Calculated properties

Ag2Ba2S2Se in No. 12, (001)-plane biaxial strain: +3%, cell clamped out of plane / HSE (remark: without LO-TO splitting) / ω_max(Γ): 204 1/cm
β-Ga2O3, (010) biaxial strain, ε = +3% / r²SCAN / κl,avg (300 K): 14.15 W m-1 K-1 / isotopically pure lattice thermal conductivity κ_pure at 300 K, averaged over x, y and z: 14.27 W m-1 K-1; vs experiment: unstrained Ga2O3 (β, C2/m): thermal conductivity 20 W/(m K)
Pt2B in No. 194, (0001) biaxial strain, ε = +2.25% / HSE / mean atomic volume: 13 Å^3/atom
CuAg2PS4 in No. 82 / SCAN+rVV10 / mean atomic volume: 19 Å^3/atom
Al2CoTi in No. 65 / MS0 / mean atomic volume: 14 Å^3/atom
ZnHgBeSe3 in No. 44 / r²SCAN / mean atomic volume: 23 Å^3/atom
Y3MgO in No. 221 / WC / mean density of states in a window of roughly ±0.4 eV centred on EF: 0.749 states/eV per atom
ordered GaAlTe0.5Se2.5 in No. 1 / GGA-PBEsol / direction-averaged optical dielectric constant: 7.490 / mean long-wavelength refractive index: 2.737